tetragonal lithium metaborate | the Bethe-Salpeter equation (on r2SCAN's bands) | BSE binding energy of the lowest singlet exciton: 0.663 eV | energy of the first non-dark singlet exciton relative to the lowest singlet: 1 meV | singlet–triplet exchange splitting of the lowest exciton: 70.7 meV
LuMg2TaO6 (space group R3) | the Bethe-Salpeter equation (on r2SCAN's bands) | BSE binding energy of the lowest singlet exciton: 1.295 eV | splitting between the lowest singlet and the lowest bright exciton: 0.000 meV | total oscillator strength per unit volume of the lowest-energy bright exciton: 0.22 per nm³ | oscillator strength of the first bright exciton along its strongest polarization direction: 0.7 per nm³ | singlet–triplet exchange splitting of the lowest exciton: 234.1 meV
lutetium tellurate (space group P212121) | the Bethe-Salpeter equation (on r2SCAN's bands) | BSE binding energy of the lowest singlet exciton: 0.738 eV | splitting between the lowest singlet and the lowest bright exciton: 541 meV | energy of the first non-dark singlet exciton relative to the lowest singlet: 0.000 meV | total oscillator strength per unit volume of the lowest-energy bright exciton: 0.36 per nm³ | oscillator strength of the first bright exciton along its strongest polarization direction: 1.1 per nm³ | singlet–triplet exchange splitting of the lowest exciton: 224.7 meV
barium silicofluoride (space group R-3m) | the Bethe-Salpeter equation (on r2SCAN's bands) | BSE binding energy of the lowest singlet exciton: 1.605 eV | splitting between the lowest singlet and the lowest bright exciton: 506 meV | total oscillator strength per unit volume of the lowest-energy bright exciton: 3.96 per nm³ | oscillator strength of the first bright exciton along its strongest polarization direction: 5.9 per nm³ | singlet–triplet exchange splitting of the lowest exciton: 282.8 meV
LaSeBr (space group P21/c) | the Bethe-Salpeter equation (on r2SCAN's bands) | BSE binding energy of the lowest singlet exciton: 0.535 eV | splitting between the lowest singlet and the lowest bright exciton: 0.000 meV | energy of the first non-dark singlet exciton relative to the lowest singlet: 0.000 meV | total oscillator strength per unit volume of the lowest-energy bright exciton: 0.98 per nm³ | oscillator strength of the first bright exciton along its strongest polarization direction: 2.9 per nm³ | singlet–triplet exchange splitting of the lowest exciton: 67.3 meV
BaBiO2Cl (space group Cmcm) | the Bethe-Salpeter equation (on r2SCAN's bands) | BSE binding energy of the lowest singlet exciton: 0.843 eV | splitting between the lowest singlet and the lowest bright exciton: 499 meV | energy of the first non-dark singlet exciton relative to the lowest singlet: 407 meV | total oscillator strength per unit volume of the lowest-energy bright exciton: 0.97 per nm³ | oscillator strength of the first bright exciton along its strongest polarization direction: 2.9 per nm³ | singlet–triplet exchange splitting of the lowest exciton: 215.9 meV
calcium acetylide (space group I4/mmm), gap: HSE06 | the Bethe-Salpeter equation (on r2SCAN's bands) | BSE binding energy of the lowest singlet exciton: 0.602 eV | singlet–triplet exchange splitting of the lowest exciton: 356.0 meV
N3S4Br (space group P21/m) | the Bethe-Salpeter equation (on r2SCAN's bands) | BSE binding energy of the lowest singlet exciton: 1.111 eV | singlet–triplet exchange splitting of the lowest exciton: 245.8 meV
LaTaO4 (space group P2/c) | the Bethe-Salpeter equation (on r2SCAN's bands) | BSE binding energy of the lowest singlet exciton: 1.021 eV | splitting between the lowest singlet and the lowest bright exciton: 127 meV | total oscillator strength per unit volume of the lowest-energy bright exciton: 0.10 per nm³ | oscillator strength of the first bright exciton along its strongest polarization direction: 0.3 per nm³ | singlet–triplet exchange splitting of the lowest exciton: 120.2 meV
dilithium molybdate (space group I-42d), gap: HSE06 | the Bethe-Salpeter equation (on r2SCAN's bands) | BSE binding energy of the lowest singlet exciton: 2.599 eV | splitting between the lowest singlet and the lowest bright exciton: 295 meV | total oscillator strength per unit volume of the lowest-energy bright exciton: 0.57 per nm³ | oscillator strength of the first bright exciton along its strongest polarization direction: 0.9 per nm³ | singlet–triplet exchange splitting of the lowest exciton: 493.2 meV
rubidium dibromoiodate (space group Pnma) | the Bethe-Salpeter equation (on r2SCAN's bands) | BSE binding energy of the lowest singlet exciton: 1.452 eV | splitting between the lowest singlet and the lowest bright exciton: 818 meV | energy of the first non-dark singlet exciton relative to the lowest singlet: 13 meV | total oscillator strength per unit volume of the lowest-energy bright exciton: 0.85 per nm³ | oscillator strength of the first bright exciton along its strongest polarization direction: 2.6 per nm³ | singlet–triplet exchange splitting of the lowest exciton: 568.2 meV
normal spinel dimagnesium titanate (space group Fd-3m) | the Bethe-Salpeter equation (on r2SCAN's bands) | BSE binding energy of the lowest singlet exciton: 1.927 eV | splitting between the lowest singlet and the lowest bright exciton: 129 meV | energy of the first non-dark singlet exciton relative to the lowest singlet: 129 meV | total oscillator strength per unit volume of the lowest-energy bright exciton: 1.36 per nm³ | oscillator strength of the first bright exciton along its strongest polarization direction: 1.4 per nm³ | singlet–triplet exchange splitting of the lowest exciton: 255.9 meV
LuAlWO6 (space group P312) | the Bethe-Salpeter equation (on r2SCAN's bands) | BSE binding energy of the lowest singlet exciton: 1.042 eV | singlet–triplet exchange splitting of the lowest exciton: 464.4 meV
PbCdOCl2 (space group C2/m), gap: HSE06 | the Bethe-Salpeter equation (on r2SCAN's bands) | BSE binding energy of the lowest singlet exciton: 0.519 eV | splitting between the lowest singlet and the lowest bright exciton: 363 meV | singlet–triplet exchange splitting of the lowest exciton: 228.6 meV
cristobalite-type boron orthophosphate | the Bethe-Salpeter equation (on r2SCAN's bands) | BSE binding energy of the lowest singlet exciton: 1.386 eV | splitting between the lowest singlet and the lowest bright exciton: 676 meV | energy of the first non-dark singlet exciton relative to the lowest singlet: 568 meV | singlet–triplet exchange splitting of the lowest exciton: 457.4 meV
K2CaZrSe4 (space group C2/m), gap: HSE06 | the Bethe-Salpeter equation (on r2SCAN's bands) | BSE binding energy of the lowest singlet exciton: 0.381 eV | splitting between the lowest singlet and the lowest bright exciton: 0.000 meV
magnesium silicofluoride (space group P312), gap: G0W0 | the Bethe-Salpeter equation (on r2SCAN's bands) | BSE binding energy of the lowest singlet exciton: 1.876 eV | splitting between the lowest singlet and the lowest bright exciton: 0.000 meV | total oscillator strength per unit volume of the lowest-energy bright exciton: 0.13 per nm³ | oscillator strength of the first bright exciton along its strongest polarization direction: 0.2 per nm³ | singlet–triplet exchange splitting of the lowest exciton: 336.4 meV